Computed values

Zr<sub>4</sub>O<sub>4</sub>TeS<sub>3</sub> (I4mm, no. 107)
functional: HSE06+D3
calculated E<sub>gap</sub>: 1.76 eV

Ca<sub>2</sub>Pt<sub>3</sub>ZnSi<sub>4</sub> (C222, no. 21), Ga<sub>Si</sub> (site 1 of 3), substituted fraction x = 1/12
functional: GGA-PBEsol
DOS within ~0.4 eV of E<sub>F</sub>: 0.398 states/eV per atom

Mg<sub>3</sub>Y<sub>3</sub>CuZnGa (P3, no. 143), V<sub>Mg</sub><sup>0</sup>, 27-atom host supercell
functional: r²SCAN
DOS within ~0.4 eV of E<sub>F</sub>: 0.723 states/eV per atom

magnesium peroxide (Pa-3, no. 205), Br<sub>Mg</sub>, substituted fraction x = 1/8
functional: r²SCAN
net spin magnetic moment per cell: 2.998 Bohr magnetons
largest atomic spin magnetic moment: 1.066 Bohr magnetons

In2Ag2Au2BiSb (Amm2)
functional: PET-OMAD-S (machine-learned potential)
remark: doubtful: the cell and its end members may not have kept one structure
energy of mixing ΔE<sub>mix</sub> (reference states: In<sub>2</sub>Au<sub>4</sub>BiSb and In<sub>2</sub>Ag<sub>4</sub>BiSb, both in space group Amm2): 4.657 meV per atom

CoPdNi (C2/m, no. 12), (100) face, slab thickness = 15.9 Å
functional: HSE
WF: 4.38 eV

CdZn<sub>2</sub>S<sub>3</sub> (R3m, no. 160), Ga<sub>Zn</sub> (site 1 of 2), substituted fraction x = 1/8
functional: r²SCAN
remark: doubtful: the moment doesn't fit the electron count, so bands are partly filled on this k-mesh
net spin magnetic moment per cell: 0.630 Bohr magnetons
largest atomic spin magnetic moment: 0.160 Bohr magnetons

In<sub>4</sub>Ga<sub>3</sub>Te<sub>6</sub>Se (P-1, no. 2), Se<sub>In</sub><sup>0</sup> (next to 1 Se and 5 Te), 28-atom host supercell
functional: r²SCAN
mean outward relaxation of the nearest neighbours around the defect: 0.075 Å
max. displacement of host atoms: 0.178 Å

double perovskite Bi<sub>2</sub>MnNiO<sub>6</sub> (P2<sub>1</sub>/c, no. 14), F<sub>i</sub><sup>0</sup>, 40-atom host supercell
functional: r²SCAN
max. displacement of host atoms: 0.733 Å

Mg3ZnGe2O8 (R-3m)
functional: GAM
remark: doubtful: it includes the strain energy of another functional's geometry
energy of mixing ΔE<sub>mix</sub> (reference states: Mg<sub>2</sub>GeO<sub>4</sub> and Zn<sub>2</sub>GeO<sub>4</sub>, both in space group Fd-3m): -1.827 meV per atom

strontium orthostannate (P4<sub>2</sub>/ncm, no. 138), Fe<sub>Sn</sub>, substituted fraction x = 1/4
functional: r2SCAN+SOC
net spin magnetic moment per cell: 3.998 Bohr magnetons
largest atomic spin magnetic moment: 3.373 Bohr magnetons
maximum magnitude of the site-projected orbital moment: 0.010 Bohr magnetons

gamma-indium monoselenide, Li<sub>Se</sub> (site 1 of 2), substituted fraction x = 1/14
functional: DFT-LDA
remark: doubtful
net spin magnetic moment per cell: 0.000 Bohr magnetons
largest atomic spin magnetic moment: 0.000 Bohr magnetons

NaLiZnTe<sub>2</sub> (P3m1, no. 156), (11-20) face, slab thickness = 8.8 Å
functional: HSE
CBM depth below vacuum: 2.82 eV

Pt2Al, (100) film, about 11 Å thick, with Au for the outermost Pt
functional: HISS
WF: 4.64 eV

MgSn<sub>4</sub>Te<sub>5</sub> (C2/m, no. 12), Pb<sub>Sn</sub> (site 2 of 2), substituted fraction x = 1/12
functional: GGA-PBEsol
calculated highest occupied to lowest unoccupied eigenvalue gap: 0.000 eV

ordered HgSn<sub>0.5</sub>Ge<sub>0.5</sub>As<sub>2</sub> (I-4, no. 82), Hg<sub>As</sub><sup>0</sup>, 32-atom host supercell
functional: r²SCAN
mean outward relaxation of the nearest neighbours around the defect: 0.179 Å
max. displacement of host atoms: 0.405 Å

Cs4RuO4 (C2/m), (010) surface, 6.6 Å film
functional: r²SCAN
largest atomic spin magnetic moment: 1.050 Bohr magnetons

Li2SiSe3 (Cmc21)
functional: GGA-PBEsol
heat of formation: -0.85 eV/atom

RbInSeS (P2/m)
functional: HSE
average volume per atom: 27.1 Å³/atom

ordered Sn<sub>0.375</sub>Ge<sub>0.625</sub> (Cm, no. 8), V<sub>Sn</sub><sup>0</sup> (site 3 of 3), 32-atom supercell, Ge-rich conditions
functional: r²SCAN
defect formation enthalpy ΔH<sub>f</sub>: 2.50 eV

Mg<sub>2</sub>Pd<sub>3</sub>Sn (C2/m, no. 12)
functional: GGA-PBEsol
average volume per atom: 16.2 Å³/atom

NbVCu<sub>2</sub>Ge<sub>4</sub> (P4mm, no. 99), H<sub>i</sub><sup>0</sup>, 32-atom simulation cell, with respect to the elemental phases
functional: PET-OMAD-S (machine-learned potential)
defect formation enthalpy ΔH<sub>f</sub>: 0.44 eV

Ca<sub>5</sub>Ga<sub>3</sub> (Fmmm, no. 69), Sr<sub>Ca</sub> (4-fold site), substituted fraction x = 1/20
functional: r²SCAN
DOS within ~0.4 eV of E<sub>F</sub>: 0.726 states/eV per atom

ordered Ge<sub>0.4</sub>Si<sub>0.6</sub>C (Imm2, no. 44), sheet, 2 ML
functional: r2SCAN+rVV10
DOS within ~0.2 eV of E<sub>F</sub>: 0.133 states/eV per atom